a free-standing (11-20) film of 10 cation layers cut from wurtzite (P63mc) ZnO, at -2% biaxial strain, bare by r²SCAN+rVV10 (remark: this method missed its lab check) => surface relaxation of the metal-layer spacing d_1,2 compared with the bulk crystal (first layer outermost, mean of both surfaces) -15.3 %, surface relaxation of the metal-layer spacing d_2,3 compared with the bulk crystal (first layer outermost, mean of both surfaces) 3.9 %, surface relaxation of the metal-layer spacing d_3,4 compared with the bulk crystal (first layer outermost, mean of both surfaces) -1.6 %, surface relaxation of the metal-layer spacing d_4,5 compared with the bulk crystal (first layer outermost, mean of both surfaces) 0.9 %, surface relaxation of the metal-layer spacing d_5,6 compared with the bulk crystal (first layer outermost, mean of both surfaces) -0.6 %
clean RuAl(110) surface, Al atom (bonded to 3 Cl, and to 2 Ru and Al of the surface) of intact adsorbed AlCl3, coverage = 1.00/nm2 by PBEsol ΔSCF on r²SCAN+rVV10 geometries (remark: not checked against measurements; at best metastable, as a reacted form is lower) => XPS chemical shift of Al 2p3/2 vs. Al bonded to 3 Cl in AlCl3(g) (adsorbate-free surface work function added) -3.81 eV
InGaZnO4 (amorphous, low density, 5.24 g/cm³), O atom (bonded to 1 In and 2 Ga at 1.83 to 2.26 Å), quenched structure 6, no defects by HSE06 on r²SCAN geometries (remark: such values missed their lab check; a learned potential made the glass) => ¹⁷O quadrupolar coupling constant C_Q 5.47 MHz
the reaction AlCl* → Al* + Cl* on Al/Sc-terminated Al3Sc(111) by rev-vdW-DF2 => Al-Cl bond length in the transition state (breaking bond) 2.91 Å, TS imaginary mode frequency with a frozen slab (absolute value) 70 cm⁻¹, total net Bader charge of the adsorbed species in the TS geometry -0.47 e, ZPE correction to the forward barrier -0.02 eV
polar o-ZrO2 with 3.12% of the cations replaced by Ca and 1.56% of the O sites left vacant as compensation, coherent with the (001) plane of the polar phase at -1% biaxial strain, in its own most stable orientation, one SQS supercell (Zr31CaO63) by LDA (remark: not checked against measurements) => energy above the polar Pca2_1 film 0.0 meV per formula unit
initial complex formed between Al(CH3)2Cl and HCl in the gas phase before protolytic cleavage to Al(CH3)Cl2 and CH4, singlet state by ωB97X-D3(BJ) => entropy with respect to the infinitely separated reactants (298 K, 1 bar) -125.0 J/(mol K), total Hirshfeld charge of the reactant 1 fragment -0.20 e
the aqueous conversion of [WO(C2H2O3)(OH)2(H2O)] (distorted octahedral, singlet, ligand bound by 1 alcohol O and 1 carboxyl O) to [WO2(C2H3O3)(OH)(H2O)] (octahedral, singlet, ligand bound by 1 alcohol OH and 1 carboxyl O, protonated at coordinated alcohol O), balanced by liquid water; ligand, in any protonation state: glycolate by PBE0-D3(BJ)/SMD//B3LYP-D4 with no outer waters (remark: not checked against measurements) => ΔG°(25 °C) 14.4 kJ/mol
α-cristobalite SiO2(101) with 4.9 single silanols per nm², reaction O-H* + Si2H6 → O-SiH3* + SiH4 (first ligand exchange), 1.63 nm² cell by transition-state theory on HSE06-D3(BJ)//r²SCAN+rVV10 (remark: r2SCAN+rVV10 missed its lab check on barriers; a lower path may exist) => log10 r (r in s⁻¹ per free site), from the gas phase at 1 Torr and 100 °C -16.2, log10 r (r in s⁻¹ per free site), from the gas phase at 1 Torr and 200 °C -12.5, log10 r (r in s⁻¹ per free site), from the gas phase at 1 Torr and 300 °C -10.0, log10 r (r in s⁻¹ per free site), from the gas phase at 1 Torr and 400 °C -8.3, log10 of the surface reaction rate constant in s⁻¹, starting from the adsorbed state, at 100 °C -11.2, log10 of the surface reaction rate constant in s⁻¹, starting from the adsorbed state, at 200 °C -6.4
antipolar orthorhombic (Pbca) ZrO2 with Yb on 6.25% of the cation sites and compensating vacancies on 1.56% of the O sites, stress-free, one quasi-random Zr30Yb2O63 cell by GGA-PBEsol (remark: not checked against measurements) => relative energy with respect to the ferroelectric Pca2_1 phase -7.3 meV per formula unit
gaseous Y(OMe), name: methoxoyttrium by binary-encounter-Bethe (BEB) theory on Hartree-Fock orbitals with an ωB97M-V threshold (remark: not checked against measurements; Hartree-Fock's electronic state may differ from DFT's) => total electron-impact ionization cross section at the peak 10.3 Å², energy of the electron-impact ionisation cross-section maximum 56 eV
NH2/NH-terminated amorphous Si3N4 (4.3 NH2/nm², 4.3 NH/nm²), RuO4 adsorbed on a full inhibitor layer of octylphosphonic acid (bound by OctPO3H2 + NH2* → PC8H18O3* + NH3; 4.3 per nm²), less one molecule per cell,, 1.16 nm² surface unit cell, gas-phase pressure of 10 Pa by transition-state theory on HSE06-D3(BJ)//r²SCAN+rVV10 (remark: not checked against measurements; one patch of a glass that a learned potential made; the reference layer relaxed to a lower form; the slab has a lower form; with estimated vibrations) => log₁₀ of the equilibrium fractional surface coverage of the undissociated molecule at 250 °C, reactions excluded -8.7
2H-tungsten disulphide, aluminum atom occupying a tungsten lattice site (Al_W) by r²SCAN+rVV10 => aluminum Bader net charge at a total defect charge of -2 2.40 e, aluminum Bader net charge at a total defect charge of -3 2.40 e
elemental silicon-I, gallium on a lattice site (Ga_Si), lowest-energy structure taken separately for each charge by DD-r²SCAN => Ω_rel for q = -1 with EF at the valence-band maximum 2.8 Å3, Ω_rel for q = -1 with EF at the conduction-band minimum 5.5 Å3, change in formation energy per unit tensile biaxial strain in the (001) plane for charge state -1 with the Fermi level at the valence band maximum -22 meV/%, slope of defect formation energy vs. tensile strain, uniaxial stress along [110], charge -1, Fermi level at the valence band edge -10 meV/%
clean Si(001)-2×1, reaction SiHCl(g) → SiHCl* (addition to dangling bonds; the Si atom bridges the two sites) at neighbouring atoms of two dimers in one row (bare Ge and bare Ge), 2.36 nm² cell by r²SCAN+rVV10 (remark: not checked against measurements; a state with two lone dangling bonds may have a lower, spin-polarized form) => energy of the product relative to the separated reactants -2.91 eV
baddeleyite-type hafnium dioxide, nitrogen interstitial (N_i), M_tot = 1 μ_B at q = +2, M_tot = 0 μ_B at q = +1 by DD-r²SCAN (remark: the host also self-traps holes; such barriers missed their lab check, and real ones can be far lower) => nonradiative hole capture barrier in the Marcus approximation, charge state +1 before capture 0.03 eV
Sr-doped tetragonal (P42/nmc) Hf0.5Zr0.5O2 with Sr on 3.12% of cation sites and compensating vacancies on 1.56% of O sites, coherent with the (001) plane of the polar phase at -3% biaxial strain, in its own most stable orientation, one SQS supercell (Zr16Hf15SrO63) by r²SCAN+rVV10 => Bader charge of Sr (average) 1.59 e, Bader charge of Hf (average) 2.72 e, Bader charge of Zr (average) 2.69 e, Bader charge of O (average) -1.36 e